Task: estimate the r2SCAN+SOC result for a neutral Sr vacancy (16-fold site) in Sr5Al5Sn (P-6m2) (44-atom cell).
Answer: density of states within about 0.4 eV of the Fermi level 0.429 states/eV per atom

Task: estimate the HSE06 hybrid DFT result for orthorhombic Al2ZrO5 (Cmcm, orthorhombic).
Answer: volume 11.1 Å³/atom

Task: estimate the PBEsol+DMFT result for monoclinic Y2Ru4BCP2 (C2/m, monoclinic).
Answer: largest lasting moment of a d shell in the paramagnet 0.076 μB, largest instantaneous moment of a d shell 1.501 μB and mass enhancement of the quasiparticles 1.097

Task: estimate the r2SCAN meta-GGA result for MoFe3Si2 (P4/mmm).
Answer: lattice constant a 2.716 Å, lattice constant c 8.971 Å, density 8.022 g/cm³, mean distance to the nearest neighbour 2.382 Å and mean distance from Mo to its 12 nearest neighbours 2.652 Å